Calculated properties

HSE06 run on rhombohedral Cs2 Hg1 Rb2 Sb2 (R-3m) finished: calculated band gap = 1.25 eV
HSE06 run on Ag2HgSnS2Se2 (C2) finished: calculated band gap = 0.63 eV
HSE06 run on ε-Ti2N (P42/mnm), +3% shear strain between [110] and [001] finished: calculated band gap = 0.00 eV
HSE06+D3 run on monoclinic H3 Nb2 Se6 Ta1 (Cm), ordering with Cm symmetry, 67% of pairs unlike finished: calculated band gap = 2.12 eV
HSE06+D3 run on CdI2-type SiS2, [0001], [11-20] shear strain component = +6.75% finished: calculated band gap = 2.18 eV
AM05 run on Ga2Al4N3P3 (Cm), +1% biaxial strain in the (100) plane finished: calculated band gap = 0.24 eV
HSE06 run on monoclinic Al2 Te5 (C2/m) finished: calculated band gap = 0.00 eV
v2-sregTM run on hexagonal Al1 B2 (P6/mmm), +2% uniaxial strain parallel to [11-20] finished: calculated band gap = 0.00 eV
PBEsol+SOC run on trigonal Cl1 La2 N1 O1 (P3m1), same cell size and shape as Ac2NOCl finished: calculated band gap = 2.28 eV
PBEsol+D3(BJ) run on monoclinic C4H8N2O4 (C2/m), P = 8 GPa finished: calculated band gap = 2.90 eV
HSE06 run on tetragonal Cd2 Hg2 Mg1 Se5 (I-4m2) finished: calculated band gap = 0.97 eV
MGGAC run on tetragonal Hf1 O6 Pb2 Zr1 (P4/mmm) finished: calculated band gap = 2.91 eV
HSE06 run on tetragonal Cd1 Pb3 Se4 (P4/mmm), biaxial ε∥ = +1%, (100) plane finished: calculated band gap = 0.46 eV
LDA run on CsRb3Pb2Sn2 (Pm) finished: calculated band gap = 0.00 eV
r2SCAN+D3(BJ) run on rhombohedral S1 Se1 Ta1 (R3m), ordering with R3m symmetry, 25% of pairs unlike finished: calculated band gap = 0.00 eV; vs measured: S1 Se1 Ta1 (phase not stated): band gap = 0 eV (a metal, no gap)
HSE06+D3 run on orthorhombic S (Cmcm), P = 6 GPa finished: calculated band gap = 1.23 eV; vs measured: S (Fddd) at ambient pressure: band gap = 2.5 eV